First-principles data

Ru substituting for Si at the Σ5 (310)[001] symmetric tilt grain boundary in fluorite NiSi2, one solute atom per 0.92 nm² / RPBE (remark: not checked against measurements) / impurity segregation energy at the most favourable site with respect to a substitutional lattice site in bulk NiSi₂ (negative = exothermic): -0.39 eV
Al substituting for Si at the coincidence NiSi₂–TiN interface (Si-terminated NiSi₂(111), N-terminated TiN(111)), solute on an Si site 1.2 Å from the interface, one per 0.88 nm², 7:12 cell match, 10.9° rotation, TiN strain -2.8% and -2.8% / r²SCAN (remark: not checked against measurements; an idealized interface, with no sites tried inside the TiN) / ΔE_seg from a substitutional site in bulk NiSi₂ (negative = attractive): 0.41 eV